We ran r2SCAN+rVV10 on the reaction In-O + HF → In-F + H-O of one molecule with one In-O bond in InGaZnO4 (amorphous) (at a typical 2.13 Å In–O bond (attacked In with CN = 6 to O, leaving O bound to 1 Ga + 2 In, angles 98° and 136° to the bond), final state) (remark: a learned potential made the glass; other bonds change too; the molecule falls apart with no barrier; the attacked bond doesn't fully break) and found that its distance between the attacked In and the leaving O is 2.44 Å, its r(In_attacked–F_molecule) is 2.11 Å, its F–H distance (F from the molecule, H the transferred atom) is 3.38 Å and its interatomic distance between the departing O and the migrating H is 1.00 Å.